Calculated properties

Formula & Space group & System & Method & Remark & Result \\
\hline
Cr₃KSe₃ & P6₃/m, No. 176 & - & r2SCAN meta-GGA & - & frequency of the highest phonon mode 285 cm-1; mean vibrational frequency 157 cm-1; Debye temperature from the first moment of the phonon density of states 302 K; max. phononic bandgap width 19 cm-1; E_ZPE 29.3 meV per atom; constant-volume specific heat (Cv, 298 K) 0.382 J g⁻¹ K⁻¹ \\
SnGe₃S₄ & Pm, No. 6 & valence-band holes & r2SCAN with spin–orbit coupling & The undoped crystal's own electrons and holes change the coefficient by 10 μV/K or more up to 10¹⁸ per cm³ at 900 K, and the second set's often at heavier doping and lower temperature too. Those values hang on the gap, and on giving electrons and holes the same relaxation time. r2SCAN usually makes a gap too narrow. HSE06 gives these bands a gap of 1.45 eV & thermopower S with 1e+18 carriers/cm³ at 600 K 683 μV/K; thermopower S with 1e+19 carriers/cm³ at 600 K 485 μV/K; thermopower S with 1e+20 carriers/cm³ at 600 K 291 μV/K; thermopower S with 1e+21 carriers/cm³ at 600 K 114 μV/K \\
SnGaBaH & P3m1, No. 156 & for T = 300 K & r2SCAN meta-GGA & - & third-order anharmonic force in classically sampled thermal configurations as a percent of the harmonic force 21; four-phonon scattering as a percentage of all scattering of heat-carrying phonons 10; percentage of lattice thermal conductivity from wave-like tunnelling 1 \\
Ba2YTaO6 & I4/m & - & r2SCAN meta-GGA & - & phonon free energy at 50 K 52 meV per atom; phonon free energy at 100 K 49 meV per atom; phonon free energy at 200 K 35 meV per atom; phonon free energy at 298 K 12 meV per atom; phonon free energy at 600 K -97 meV per atom; phonon free energy at 1000 K -299 meV per atom \\
Sr₃GeN₃ & R-3, No. 148 & - & r2SCAN meta-GGA & - & highest LO frequency of the IR-active modes 609 cm-1 \\
CaIn2O4 & Fd-3m & - & r2SCAN meta-GGA & - & εs 9.3 \\
SnPtO₄ & I4₁md, No. 109 & - & r2SCAN meta-GGA & - & NLO coefficient d_powder 37.1 pm/V; d_max for E(2ω) ∥ E(ω) 46.1 pm/V; Miller coefficient 0.224 pm/V \\
ScPSe₄ & P-1, No. 2 & negative charge carriers (e⁻) & r2SCAN with spin–orbit coupling & The undoped crystal's own electrons and holes change the coefficient by 10 μV/K or more up to 10¹⁸ per cm³ at 900 K, and the second set's often at heavier doping and lower temperature too. Those values hang on the gap, and on giving electrons and holes the same relaxation time. r2SCAN usually makes a gap too narrow. HSE06 gives these bands a gap of 1.72 eV & thermopower S with 1e+18 carriers/cm³ at 300 K -538 μV/K; thermopower S with 1e+19 carriers/cm³ at 300 K -341 μV/K; thermopower S with 1e+20 carriers/cm³ at 300 K -153 μV/K; thermopower S with 1e+21 carriers/cm³ at 300 K -30 μV/K \\
Zn₄NaAs₃ & R-3m, No. 166 & negative charge carriers (e⁻) & r2SCAN with spin–orbit coupling & The undoped crystal's own electrons and holes change the coefficient by 10 μV/K or more up to 10¹⁹ per cm³ at 600 K and up to 10¹⁹ at 900 K, and the second set's often at heavier doping and lower temperature too. Those values hang on the gap, and on giving electrons and holes the same relaxation time. r2SCAN usually makes a gap too narrow. HSE06 gives these bands a gap of 0.66 eV & thermopower S with 1e+18 carriers/cm³ at 300 K -525 μV/K; thermopower S with 1e+19 carriers/cm³ at 300 K -330 μV/K; thermopower S with 1e+20 carriers/cm³ at 300 K -144 μV/K; thermopower S with 1e+21 carriers/cm³ at 300 K -33 μV/K \\
CrDyTeO₆ & P-31c, No. 163 & - & HSE06 hybrid DFT & - & optical dielectric constant 3.81; refraction index 1.95; Δn 0.152; sub-bandgap reflectance 0.104; electronic polarizability volume 12.7 Å³ per formula unit \\
Fe₂Sr₃O₄Cl₂ & I4/mmm, No. 139 & for T = 600 K & r2SCAN+U & - & phonon thermal conductivity 1.8 W/(m K); phonon thermal conductivity of the isotopically pure crystal 1.8 W/(m K); lattice thermal conductivity including grain-boundary scattering (100 nm grains) 1.7 W/(m K); lattice contribution to the thermal diffusivity 0.77 mm²/s; CV/V 2.40 MJ/(m³ K); heat-capacity-weighted phonon–phonon linewidth in per cent of frequency 7.1 \\
2H-MoSeS & - & - & r2SCAN and r2SCAN+rVV10 & - & optical dielectric constant 12.4; ionic part of the relative permittivity 0.24; refraction index 3.53; Δn 1.414; sub-bandgap reflectance 0.312; electronic polarizability volume 10.9 Å³ per formula unit \\